Simulation summary

With LAK on r2SCAN geometries, we obtain for a Zn atom (bonded to 4 O; 3.24 Å from the defect) at interstitial H (charge -1; as H on metal; nearest metals Ga at 1.6 Å, In at 2.5 Å, In at 2.8 Å, In at 3.1 Å and Ga at 3.2 Å) in amorphous InGaZnO4 (remark: such values missed their lab check; a learned potential made the glass; usually not the lowest form at this charge; the sign means little, as η is near 1) a nuclear quadrupole coupling constant C_Q of ⁶⁷Zn of 19.4 MHz.